Computed values

formula & symmetry & method & remark & E_mix (ref. MgSe and CaSe, both F-43m) [meV per atom] \\
\hline
Ca1 Mg7 Se8 & F-43m & MS2 & doubtful: it includes the strain energy of another functional's geometry & 21.76 \\
Ca1 Mg1 Se2 & P-4m2 & HSE & doubtful: it includes the strain energy of another functional's geometry & 30.81 \\